First-principles data

Task: estimate the optB88-vdW on rev-vdW-DF2 geometries result for an ordered monolayer of the phosphonic acid C4H11O3P (R-PO(OH)2 → RPO3H* + ½ H2, R = butyl) on bare Cu(100) surface (packing density 5.26 molecules/nm², 2 per supercell) (remark: this kind of calculation missed its lab check; such changes were mostly too negative; noisy by about 0.05 eV; a proton has passed between the heads, so the equation gives their average form).
Answer: change in work function on coating -0.83 eV